Computed values

Crystal, Space group, System, Functional, Remark, Result
cubic ordered ZnSe0.25S0.75, "P-43m, No. 215", "Zn-site Pt, an ordered alloy", HSE06 hybrid DFT, "spin-orbit coupling matters here, and is left out; less sure for a partly filled d or f shell; the host's gap may be too narrow", ε(+/0) − Ev 0.68 eV; donor ionization energy (+/0) 2.35 eV; acceptor ionization energy (0/-) 1.75 eV; Ec − ε(0/-) 1.29 eV; ε(-/2-) − Ev 2.71 eV; Ec − ε(-/2-) 0.32 eV
ordered Hf0.5Zr0.5O2, "Pc, No. 7", "Hf-site W complexed with Zr-site Y, polar orthorhombic phase, Hf and Zr in alternate (001) planes, charge -1, spin 1, about C1 symmetry, nucleus: Y with 8 O at 2.18 to 3.06 Å, part of the defect, 3.74 Å from the atom with the most spin", HSE06 hybrid DFT, hardly checked against measurements for such a metal; the isotropic part lacks core polarization, isotropic part of the ⁸⁹Y hyperfine tensor -0.20 MHz; A_dip(⁸⁹Y) (A∥ = A_iso + 2A_dip) -0.10 MHz